DFT results

compound & space group & system & method & remark & isotropic ¹¹⁹Sn hyperfine coupling constant A$_{iso}$ [MHz] & ¹¹⁹Sn dipolar hyperfine coupling T (A∥ = a$_{iso}$ + 2T) [MHz] \\
\hline
rutile tin(IV) oxide & - & vacancy on the O sublattice (V$_{\mathrm{O}}$), charge +1, spin 1/2, about C2v symmetry, nucleus: Sn with 6 O at 2.05 to 2.09 Å, 4.82 Å from the atom with the most spin, mean of 4 alike & r²SCAN on HSE06 geometries & the isotropic part lacks core polarization & -161 & -0.61 \\
diamond cubic elemental silicon & - & substitutional Sn neighboring substitutional Ga (Sn$_{\mathrm{Si}}$–Ga$_{\mathrm{Si}}$), charge 0, spin 1/2, about C3v symmetry, nucleus: Sn with 3 Si at 2.53 Å and 1 Ga at 2.66 Å, part of the defect and with the most spin & r²SCAN on HSE06 geometries & probably depends on the cell's size; the isotropic part lacks core polarization & -105 & -174 \\
monoclinic indium gallium zinc oxide & #10 & F in an interstitial position neighboring a Sn substitutional on Ga (F$_{\mathrm{i}}$–Sn$_{\mathrm{Ga}}$), Ga and Zn ordered in rows, charge +1, spin 1/2, about Cs symmetry, nucleus: Sn with 5 O at 2.01 to 2.11 Å and 1 F at 2.07 Å, part of the defect, 4.28 Å from the atom with the most spin & r²SCAN on HSE06 geometries & the isotropic part lacks core polarization & 25.2 & -0.97 \\